DFT results

When Pd impurity in CTa$_{2}$ (space group P$\bar{3}$m1, no. 164) (element-rich limits at μ$_{i}$ = μ$_{i}$(pure element) or where a vacancy formation energy reaches zero, other compounds neglected) is calculated with optB86b-vdW on r2SCAN geometries (remark: the same calculation in r2SCAN missed its lab check), the Q (V_Ta mechanism, equilibrium, Ta-rich, from the most stable site) is 7.71 eV and the equilibrium activation energy Q for diffusion via Ta vacancies in the C-rich limit, measured from its lowest-energy site is 6.72 eV.
We ran optB86b-vdW on r2SCAN geometries on Mo impurity in NTa (space group P$\bar{6}$2m, no. 189) (element-rich limits at μ$_{i}$ = μ$_{i}$(pure element) or where a vacancy formation energy reaches zero, other compounds neglected) (remark: the same calculation in r2SCAN missed its lab check; may not be converged with the cell's size; this route is in doubt) and found that its Q (V_Ta mechanism, equilibrium, Ta-rich, from the most stable site) is 6.74 eV and its equilibrium activation energy Q for diffusion via Ta vacancies in the N-rich limit, measured from its lowest-energy site is 4.06 eV.